Simulation summary

| crystal | symmetry | system | method | remark | m_loc(Ir), q = +1, PAW-sphere projection [μ_B] | m_loc(Ir), q = 0, PAW-sphere projection [μ_B] | m_loc(Ir), q = -1, PAW-sphere projection [μ_B] | m_loc(Ir), q = -2, PAW-sphere projection [μ_B] | m_loc(Ir), q = -3, PAW-sphere projection [μ_B] |
|---|---|---|---|---|---|---|---|---|---|
| gallium aluminum nitride (GaAl7N8) | Cm | point defect Ir_Ga, an ordered alloy | DFT-r2SCAN | the spin is unsure | 0.55 | 1.15 | 1.76 | 1.20 | 0.66 |